{"formula": "Li2AgSn", "sg": "Fm-3m", "xc": "derived from the RPA on formation and cohesion (on r2SCAN's orbitals)", "formation energy per lithium atom in the random phase approximation [eV]": -0.58}
{"formula": "Li2PdGa", "sg": "F-43m", "xc": "derived from the RPA on formation and cohesion (on PBEsol's orbitals)", "formation energy per lithium atom in the random phase approximation [eV]": -1.06}